Computed values

compound, symmetry, case, theory, remark, result
Pb, Fm-3m, -, TASK, not checked against measurements; the lattice has imaginary phonons at 295 K in one or more functionals, Fermi surface area summed over both spins 36.9 Å⁻²; mean Fermi velocity 15.9 ×10⁵ m/s; density of states at the Fermi level 0.459 states/(eV atom)
Co adatom on a free-standing 1T-HfSe2 monolayer containing a single top-layer Se vacancy, -, at the highest point of the minimum-energy path through the sheet, r2SCAN+rVV10, the spin state depends on the k-mesh, Hirshfeld moment of Co 1.79 μB; net spin moment 1 μB
β-Ga2O3, -, "Zn_Ga, fourfold-coordinated (tetrahedral) Ga site, net charge -1", DFT (PBEsol), -, distance from Zn to O (the 3 nearest O) 1.92 Å; stretching force constant between Zn and O (the 3 nearest O) 8.1 eV/Å²; distance from Zn to O (the 4th nearest O) 1.96 Å; stretching force constant between Zn and O (the 4th nearest O) 5.9 eV/Å²
Nb on free-standing graphene with an N_4 divacancy (N substituting rim carbons), -, -, rev-vdW-DF2 on r2SCAN+rVV10 geometries, the same calculation in r2SCAN+rVV10 missed its lab check, "binding energy (at its deepest site, against the free atom, positive if bound) 8.20 eV; energy relative to the free atom (at the transition state for passing through) -7.45 eV; energy relative to an adatom on the pristine sheet (at its deepest site) -6.73 eV; energy relative to an adatom on the pristine sheet (at the transition state for passing through) -5.98 eV"
aluminum nitride (AlN), -, Ta_i, G0W0 from r2SCAN + r2SCAN relaxation energies, "a lower state may be missing; spin-orbit coupling matters here, and is left out; less sure for a partly filled d or f shell; the host's gap may be too narrow; not converged with the cell's size; not checked against measurements", transition level above valence band (+1/0) 4.57 eV; transition level above valence band (0/-1) 5.25 eV
amorphous In-Zn-O with In:Zn = 1:1, -, "Zn atom (neighbours O at 1.91, 1.93 and 2.04 Å; H at 1.70 Å; nearest metal Zn at 2.97 Å; 1.7 Å from the defect) at an O vacancy holding two H (charge +2; as one H on metal and a hydroxyl; the missing O was bonded to 3 In and 1 Zn; nearest metals Zn at 1.9 Å, In at 2.2 Å, In at 2.2 Å, In at 2.7 Å and Zn at 3.3 Å)", r2SCAN meta-GGA, "not checked against measurements; a learned potential made the glass; the structure isn't a minimum in HSE06; without the cell's charged background, about 0.2 eV higher per unit of positive charge; with the core hole its sign may differ", initial-state Zn 1s binding-energy shift (relative to its element's mean in the defect-free film) 0.88 eV; initial-state Zn 1s binding-energy shift (relative to the same atom without the defect) 0.94 eV
gaseous BiS⁺, -, cation of: bismuth monosulfide, ωB97M-V//ωB97X-D3(BJ), -, ground-state spin multiplicity 1
2-atom iridium cluster on the α-cristobalite SiO2(101) surface functionalized with 4.9 NH2 groups per nm², -, adsorbed without reacting with the surface, DFT (PBEsol), "the same calculation in r2SCAN+rVV10 missed its lab check; may include a change of the surface itself; rests on an intact structure that is metastable against reacting with the surface; the surface is metastable, as it has a lower form", energy of the heaped or upright form less the flat-lying form 0.63 eV